First-principles data

Crystal  Case  Functional  Remark  q_Bader of the reacting In atom at the TS [e]  q_Bader of the reacting O atom at the TS [e]
otherwise clean InN(11-20) surface  reaction H2O(g) + H* → OH* + H2(g) (exchange with a surface group; the molecule's H atom bonds to the surface group's H atom, and the rest of the molecule stays on the surface) at a surface In atom, periodic surface cell, 1.40 nm²  r²SCAN+rVV10  the saddle covers only part of the step  1.54  -1.25